Calculated properties

Q: What does r2SCAN ΔSCF on HSE06 geometries give for an As atom (bonded to 1 H at 1.51 Å, 1 Al at 2.45 Å, 1 Ga at 2.53 Å and 1 In at 2.66 Å; bonded to the added H; 1.4 Å into the In0.5Ga0.5As from the interface) at a regular As-As bond with added 2 H (charge +2; 1.1 Å into the In0.5Ga0.5As from the interface) in a stack of Al2O3-covered, arsenic-terminated In0.5Ga0.5As(001) (remark: atoms' shifts narrowly missed their lab check; one small model of the interface; the alloy is an ordered stand-in; atoms move off their sites)?
A: The As 3d BE shift (reference: mean line position inside defect-free In0.5Ga0.5As) is 0.87 eV.

Task: estimate the r2SCAN ΔSCF result for a complex of O on the As site and Mg on the Ga site in cubic gallium(III) arsenide (charge -2, atom: As with 3 Ga at 2.42 to 2.44 Å and 1 Mg at 2.69 Å, 2.7 Å from the defect) (remark: such values missed their lab check; one k-point can split like atoms by about 0.3 eV).
Answer: As 3d binding energy shift with respect to the pristine bulk -0.88 eV, initial-state contribution to the As 3d core-level shift relative to the perfect crystal -0.91 eV and core-hole screening component of the arsenic 3d XPS chemical shift vs. the defect-free crystal 0.03 eV

Q: What does HSE06 ΔSCF on r2SCAN geometries give for a complex of interstitial H and Si on the In site in CuAu-I ordered In0.5Ga0.5As in P-4m2 (In and Ga in alternate (001) planes (the real alloy is mostly random), charge 0, atom: As with 1 Si at 2.39 Å, 2 Ga at 2.51 to 2.52 Å and 1 In at 2.65 Å, 2.4 Å from the defect) (remark: such values missed their lab check; one k-point can split like atoms by about 0.3 eV)?
A: The As 3d binding energy shift with respect to the pristine bulk is 0.26 eV.